Simulation summary

1. Ti8N4O in P-4m2, neutral N vacancy (site 3 of 3), 26-atom cell, from the pure elements: HSE06 (remark: doubtful: it includes the strain energy of another functional's geometry) formation enthalpy 3.96 eV
2. TiVO4 in P212121: WC (remark: doubtful: it includes the strain energy of another functional's geometry) enthalpy of mixing ΔH_mix from the Pbca end members TiO2 and VO2 19.22 meV per atom